First-principles data

Task: estimate the r2SCAN result for monoclinic ordered HgSe0.5S0.5 (No. 12) (remark: without LO-TO splitting).
Answer: highest Γ-point phonon frequency 317 1/cm

Task: estimate the PBEsol result for tetragonal BeAg2TiO4 (No. 121) (remark: doubtful).
Answer: reciprocal of the direction-averaged inverse hole effective mass 2.016 m_e